Simulation summary

Crystal & Symmetry & Functional & Result \\
\hline
Mn3SbO8 & P63mc & r2SCAN+U & field gradient Vzz (Mn) 2.53 ×10²¹ V/m²; field gradient's asymmetry (Mn) 0.67; quadrupole coupling size (Mn) 20.2 MHz; highest NQR line (Mn) 5.65 MHz; field gradient Vzz (Sb) -4.96 ×10²¹ V/m²; field gradient's asymmetry (Sb) 0.00 \\
HfNb$_2$Pd$_9$ & I4/mmm & DFT (r2SCAN) & field gradient Vzz (Hf) -9.76 ×10²¹ V/m²; field gradient's asymmetry (Hf) 0.00; quadrupole coupling size (Hf) 796 MHz; highest NQR line (Hf) 170 MHz; field gradient Vzz (Nb) -3.56 ×10²¹ V/m²; field gradient's asymmetry (Nb) 0.00 \\
Cu$_2$OF$_2$ & Ibam & r2SCAN+U & field gradient Vzz (Cu) -23.1 ×10²¹ V/m²; field gradient's asymmetry (Cu) 0.42; quadrupole coupling size (Cu) 123 MHz; highest NQR line (Cu) 63.1 MHz; field gradient Vzz (O) 3.78 ×10²¹ V/m²; field gradient's asymmetry (O) 0.52 \\
Cs$_3$RbCd$_2$H$_8$ & P-3m1 & DFT (r2SCAN) & field gradient Vzz (Rb) -2.44 ×10²¹ V/m²; field gradient's asymmetry (Rb) 0.00; quadrupole coupling size (Rb) 7.87 MHz; highest NQR line (Rb) 3.94 MHz; field gradient Vzz (Cd) -6.54 ×10²¹ V/m²; field gradient's asymmetry (Cd) 0.00 \\
Ca$_2$YIn & P4mm & DFT (r2SCAN) & field gradient Vzz (Y) -0.15 ×10²¹ V/m²; field gradient's asymmetry (Y) 0.05; field gradient Vzz (In) -6.94 ×10²¹ V/m²; field gradient's asymmetry (In) 0.00; quadrupole coupling size (In) 130 MHz; highest NQR line (In) 21.6 MHz \\
Ag5Au6Zn & C2/m & DFT (r2SCAN) & field gradient Vzz (Zn) -2.12 ×10²¹ V/m²; field gradient's asymmetry (Zn) 0.02; quadrupole coupling size (Zn) 6.25 MHz; highest NQR line (Zn) 1.88 MHz \\
Y$_2$CuAl$_2$ & C2/m & DFT (r2SCAN) & field gradient Vzz (Cu) 2.16 ×10²¹ V/m²; field gradient's asymmetry (Cu) 0.16; quadrupole coupling size (Cu) 11.5 MHz; highest NQR line (Cu) 5.78 MHz \\
Ca$_4$Ga$_2$Sn$_5$ & P2/m & DFT (r2SCAN) & field gradient Vzz (Ga) 3.99 ×10²¹ V/m²; field gradient's asymmetry (Ga) 0.36; quadrupole coupling size (Ga) 16.5 MHz; highest NQR line (Ga) 8.41 MHz \\
RhPt3Al2 & Pmc21 & DFT (r2SCAN) & field gradient Vzz (Rh) -3.74 ×10²¹ V/m²; field gradient's asymmetry (Rh) 0.59 \\
BaCu$_6$P$_2$ & P4/mmm & DFT (r2SCAN) & field gradient Vzz (Ba) -5.37 ×10²¹ V/m²; field gradient's asymmetry (Ba) 0.00; quadrupole coupling size (Ba) 30.6 MHz; highest NQR line (Ba) 15.3 MHz; field gradient Vzz (P) 4.03 ×10²¹ V/m²; field gradient's asymmetry (P) 0.00 \\
Ca$_2$SiF$_8$ & C2/m & DFT (r2SCAN) & field gradient Vzz (Ca) 3.49 ×10²¹ V/m²; field gradient's asymmetry (Ca) 0.40; quadrupole coupling size (Ca) 3.44 MHz; highest NQR line (Ca) 0.726 MHz; field gradient Vzz (Si) -2.79 ×10²¹ V/m²; field gradient's asymmetry (Si) 0.14 \\
SrTaAsO$_6$ & P312 & DFT (r2SCAN) & field gradient Vzz (O) 8.60 ×10²¹ V/m²; field gradient's asymmetry (O) 0.25; quadrupole coupling size (O) 5.32 MHz; highest NQR line (O) 1.58 MHz \\
C$_{14}$H$_{10}$O$_2$N$_4$ & P-1 & r2SCAN+rVV10 & field gradient Vzz (O) 17.4 ×10²¹ V/m²; field gradient's asymmetry (O) 0.63; quadrupole coupling size (O) 10.8 MHz; highest NQR line (O) 3.03 MHz \\
RuGa$_6$ & Cmcm & DFT (r2SCAN) & field gradient Vzz (Ru) -2.09 ×10²¹ V/m²; field gradient's asymmetry (Ru) 0.39; quadrupole coupling size (Ru) 23.2 MHz; highest NQR line (Ru) 6.77 MHz \\
K$_3$Li$_2$F$_7$ & P2/m & DFT (r2SCAN) & field gradient Vzz (Li) -0.04 ×10²¹ V/m² \\
Ba$_5$H(BO$_3$)$_3$ & C222$_1$ & DFT (r2SCAN) & field gradient Vzz (H) 0.074 ×10²¹ V/m²; field gradient's asymmetry (H) 0.03; quadrupole coupling size (H) 0.0051 MHz; highest NQR line (H) 0.0039 MHz \\
YThPd$_2$ & Amm2 & DFT (r2SCAN) & field gradient Vzz (Y) -1.71 ×10²¹ V/m²; field gradient's asymmetry (Y) 0.22; field gradient Vzz (Th) -11.6 ×10²¹ V/m²; field gradient's asymmetry (Th) 0.76; quadrupole coupling size (Th) 872 MHz; highest NQR line (Th) 240 MHz \\
Rb$_2$UO$_2$Se$_2$ & C2/m & r2SCAN+rVV10 & field gradient Vzz (Rb) -0.47 ×10²¹ V/m²; field gradient's asymmetry (Rb) 0.46; quadrupole coupling size (Rb) 1.52 MHz; highest NQR line (Rb) 0.784 MHz; field gradient Vzz (U) 43.2 ×10²¹ V/m²; field gradient's asymmetry (U) 0.56 \\
Ti$_5$ZnBi$_2$ & I4/mcm & DFT (r2SCAN) & field gradient Vzz (Zn) 2.77 ×10²¹ V/m²; field gradient's asymmetry (Zn) 0.00; quadrupole coupling size (Zn) 8.16 MHz; highest NQR line (Zn) 2.45 MHz; field gradient Vzz (Bi) 28.5 ×10²¹ V/m²; field gradient's asymmetry (Bi) 0.85 \\
SrRhCuSb$_2$ & P4/nmm & DFT (r2SCAN) & field gradient Vzz (Cu) -1.24 ×10²¹ V/m²; field gradient's asymmetry (Cu) 0.00; quadrupole coupling size (Cu) 6.59 MHz; highest NQR line (Cu) 3.30 MHz \\
AgAuSe$_4$ & P2$_1$/m & r2SCAN+rVV10 & field gradient Vzz (Ag) -8.47 ×10²¹ V/m²; field gradient's asymmetry (Ag) 0.19 \\
SrCa3La2Sb2O12 & P1 & DFT (r2SCAN) & field gradient Vzz (Sr) -4.79 ×10²¹ V/m²; field gradient's asymmetry (Sr) 0.22; quadrupole coupling size (Sr) 35.3 MHz; highest NQR line (Sr) 5.87 MHz \\
Sr$_5$CaBr$_{12}$ & C2/m & r2SCAN+rVV10 & field gradient Vzz (Ca) 1.17 ×10²¹ V/m²; field gradient's asymmetry (Ca) 0.00; quadrupole coupling size (Ca) 1.15 MHz; highest NQR line (Ca) 0.247 MHz \\
YCoB & P4/nmm & r2SCAN+rVV10 & field gradient Vzz (Y) -8.55 ×10²¹ V/m²; field gradient's asymmetry (Y) 0.00; field gradient Vzz (Co) 1.59 ×10²¹ V/m²; field gradient's asymmetry (Co) 0.00; quadrupole coupling size (Co) 16.1 MHz; highest NQR line (Co) 3.45 MHz \\
V3Fe & P4/mmm & DFT (r2SCAN) & field gradient Vzz (Fe) 3.41 ×10²¹ V/m²; field gradient's asymmetry (Fe) 0.00 \\
Ag2MnSnS4 & Pmn21 & DFT (r2SCAN) & field gradient Vzz (Ag) -3.66 ×10²¹ V/m²; field gradient's asymmetry (Ag) 0.72; field gradient Vzz (Mn) 1.22 ×10²¹ V/m²; field gradient's asymmetry (Mn) 0.01; quadrupole coupling size (Mn) 9.74 MHz; highest NQR line (Mn) 2.92 MHz \\
PdPt$_3$Sb$_8$ & R-3 & DFT (r2SCAN) & field gradient Vzz (Pd) -2.92 ×10²¹ V/m²; field gradient's asymmetry (Pd) 0.00; quadrupole coupling size (Pd) 46.7 MHz; highest NQR line (Pd) 14.0 MHz \\
Sc$_3$Zr$_2$Sb$_3$ & P6$_3$/mcm & DFT (r2SCAN) & field gradient Vzz (Sc) -2.11 ×10²¹ V/m²; field gradient's asymmetry (Sc) 0.24; quadrupole coupling size (Sc) 11.2 MHz; highest NQR line (Sc) 2.40 MHz; field gradient Vzz (Zr) -0.63 ×10²¹ V/m²; field gradient's asymmetry (Zr) 0.00 \\
RaLaCuO2(BO3) & P4bm & r2SCAN+U & field gradient Vzz (Cu) -10.5 ×10²¹ V/m²; field gradient's asymmetry (Cu) 0.08; quadrupole coupling size (Cu) 55.6 MHz; highest NQR line (Cu) 27.8 MHz; field gradient Vzz (B) 2.71 ×10²¹ V/m²; field gradient's asymmetry (B) 0.03 \\
Sc2FeCu & P4/mmm & DFT (r2SCAN) & field gradient Vzz (Cu) -2.20 ×10²¹ V/m²; field gradient's asymmetry (Cu) 0.00; quadrupole coupling size (Cu) 11.7 MHz; highest NQR line (Cu) 5.86 MHz \\
Pt$_2$TeS$_6$ & P-31m & r2SCAN+rVV10 & field gradient Vzz (Te) 11.9 ×10²¹ V/m²; field gradient's asymmetry (Te) 0.00; field gradient Vzz (S) 5.29 ×10²¹ V/m²; field gradient's asymmetry (S) 0.69; quadrupole coupling size (S) 8.88 MHz; highest NQR line (S) 4.78 MHz \\
Zn$_2$FeTeO$_6$ & P1 & r2SCAN+U & field gradient Vzz (Fe) 17.7 ×10²¹ V/m²; field gradient's asymmetry (Fe) 0.07; field gradient Vzz (Te) 3.00 ×10²¹ V/m²; field gradient's asymmetry (Te) 0.20 \\